DFT results

Within r²SCAN, hexagonal Hf3Zr3VBi2 (P-62m) is found to have a nearest-neighbour Hf–V distance of 2.65 Å, a nearest-neighbour Zr–V distance of 3.05 Å and a nearest-neighbour Hf–Bi distance of 3.06 Å.
triclinic Li8Nb2O9 (P-1) was studied in r²SCAN, where its nearest-neighbour Nb–O distance equals 1.89 Å and its nearest-neighbour Li–O distance equals 1.92 Å.
Within r²SCAN+U, orthorhombic Ra2CrF6 (Cmce) is found to have a nearest-neighbour Cr–F distance of 1.96 Å and a nearest-neighbour Ra–F distance of 2.68 Å.
monoclinic YAu8Al2 (C2/m) was studied in r²SCAN, where its nearest-neighbour Au–Al distance equals 2.64 Å and its nearest-neighbour Y–Au distance equals 3.04 Å.
Within r²SCAN, tetragonal YMg4Rh2 (P42/mnm) is found to have a nearest-neighbour Mg–Rh distance of 2.67 Å and a nearest-neighbour Y–Rh distance of 2.91 Å.
Within r²SCAN, hexagonal ScPtSn (P-62m) is found to have a nearest-neighbour Pt–Sn distance of 2.72 Å and a nearest-neighbour Sc–Pt distance of 2.92 Å.
monoclinic Rh4Pt3Sn (C2/m) was studied in r²SCAN, where its nearest-neighbour Rh–Pt distance equals 2.72 Å and its nearest-neighbour Rh–Sn distance equals 2.76 Å.
hexagonal Y2Mg3Cu (P63/mmc) was studied in r²SCAN, where its nearest-neighbour Mg–Cu distance equals 2.86 Å and its nearest-neighbour Y–Mg distance equals 3.35 Å.
Ba2AlNbS6 (R-3m) was studied in r²SCAN, where its nearest-neighbour Al–S distance equals 2.38 Å, its nearest-neighbour Nb–S distance equals 2.43 Å and its nearest-neighbour Ba–S distance equals 3.42 Å.
Within r²SCAN+rVV10, monoclinic CaMg5Cl12 (C2/m) is found to have a nearest-neighbour Mg–Cl distance of 2.50 Å and a nearest-neighbour Ca–Cl distance of 2.69 Å.
Y5Bi3 (P63/mcm) was studied in r²SCAN+rVV10, where its nearest-neighbour Y–Bi distance equals 3.10 Å and its minimum Y–Y interatomic distance equals 3.19 Å.
Within r²SCAN, rhombohedral InZr3F15 (R-3c) is found to have a nearest-neighbour In–F distance of 2.08 Å and a nearest-neighbour Zr–F distance of 2.09 Å.
tetragonal SrNd2Al2O7 (I4/mmm) was studied in r²SCAN, where its nearest-neighbour Al–O distance equals 1.85 Å, its nearest-neighbour Nd–O distance equals 2.38 Å and its nearest-neighbour Sr–O distance equals 2.63 Å.
Within r²SCAN+rVV10, cubic Sr3BiP (Pm-3m) is found to have a nearest-neighbour Sr–P distance of 2.86 Å and a nearest-neighbour Sr–Bi distance of 4.05 Å.
hexagonal Zr2BiAs (P63/mmc) was studied in r²SCAN, where its nearest-neighbour Zr–As distance equals 2.69 Å and its nearest-neighbour Zr–Bi distance equals 3.03 Å.
orthorhombic Fr2Li3GaO4 (Ibam) was studied in r²SCAN, where its nearest-neighbour Ga–O distance equals 1.88 Å, its nearest-neighbour Li–O distance equals 2.00 Å and its nearest-neighbour Fr–O distance equals 3.29 Å.
rhombohedral Na2AgSnCl6 (R3) was studied in r²SCAN+rVV10, where its nearest-neighbour Sn–Cl distance equals 2.62 Å, its nearest-neighbour Ag–Cl distance equals 2.66 Å and its nearest-neighbour Na–Cl distance equals 2.75 Å.
monoclinic CoNb2Se4S2 (C2/m) was studied in r²SCAN+rVV10, where its nearest-neighbour Co–S distance equals 2.19 Å, its nearest-neighbour Co–Se distance equals 2.33 Å, its nearest-neighbour Nb–S distance equals 2.47 Å and its nearest-neighbour Nb–Se distance equals 2.62 Å.
Within r²SCAN+rVV10, CuC2O2N2H10Cl2 (P-1) is found to have a nearest-neighbour N–H distance of 1.03 Å, a nearest-neighbour H–C distance of 1.09 Å, a nearest-neighbour N–O distance of 1.42 Å, a nearest-neighbour N–Cu distance of 1.99 Å and a nearest-neighbour Cu–Cl distance of 2.32 Å.
monoclinic BaC2O4·2H2O (P21/c) was studied in r²SCAN+rVV10, where its nearest-neighbour H–O distance equals 0.98 Å, its nearest-neighbour C–O distance equals 1.25 Å and its nearest-neighbour Ba–O distance equals 2.71 Å.
trigonal NaYMgCl6 (P-31c) was studied in r²SCAN+rVV10, where its nearest-neighbour Mg–Cl distance equals 2.50 Å, its nearest-neighbour Y–Cl distance equals 2.64 Å and its nearest-neighbour Na–Cl distance equals 2.80 Å.
Within r²SCAN, hexagonal LaIrPt (P-6m2) is found to have a nearest-neighbour Ir–Pt distance of 2.52 Å and a nearest-neighbour La–Ir distance of 3.25 Å.
Within r²SCAN+rVV10, rhombohedral RaThP2 (R-3m) is found to have a nearest-neighbour Th–P distance of 2.94 Å and a nearest-neighbour Ra–P distance of 3.36 Å.
Within r²SCAN, Y2ZnS (Cmcm) is found to have a minimum Zn–Zn interatomic distance of 2.64 Å and a nearest-neighbour Y–S distance of 2.72 Å.
Within r²SCAN, tetragonal HgBeS2 (P-4m2) is found to have a nearest-neighbour Be–S distance of 2.16 Å and a nearest-neighbour Hg–S distance of 2.54 Å.
trigonal Sr2CaBi2 (P-3m1) was studied in r²SCAN+rVV10, where its nearest-neighbour Sr–Bi distance equals 3.30 Å and its nearest-neighbour Ca–Bi distance equals 3.52 Å.
cubic LaCrF6 (Fm-3m) was studied in r²SCAN+U, where its nearest-neighbour Cr–F distance equals 1.91 Å and its nearest-neighbour La–F distance equals 2.33 Å.
Within r²SCAN, orthorhombic LaGaAl (Pnma) is found to have a nearest-neighbour Ga–Al distance of 2.62 Å and a nearest-neighbour La–Ga distance of 3.21 Å.
monoclinic Au5InSb2 (P21/m) was studied in r²SCAN, where its minimum Au–Au interatomic distance equals 2.71 Å, its nearest-neighbour Au–Sb distance equals 2.81 Å and its nearest-neighbour Au–In distance equals 2.87 Å.
rhombohedral Ra4CaMn2MoO12 (R3m) was studied in r²SCAN+U, where its nearest-neighbour Mo–O distance equals 1.83 Å, its nearest-neighbour Mn–O distance equals 1.84 Å, its nearest-neighbour Ca–O distance equals 2.21 Å and its nearest-neighbour Ra–O distance equals 2.83 Å.
Within r²SCAN, La3Au4Si4 (Immm) is found to have a minimum Si–Si interatomic distance of 2.43 Å, a nearest-neighbour Au–Si distance of 2.54 Å, a nearest-neighbour La–Au distance of 3.14 Å and a nearest-neighbour La–Si distance of 3.17 Å.
Within r²SCAN, orthorhombic NH4FrF2 (Pnma) is found to have a nearest-neighbour N–H distance of 1.03 Å, a nearest-neighbour H–F distance of 1.59 Å and a nearest-neighbour Fr–F distance of 3.10 Å.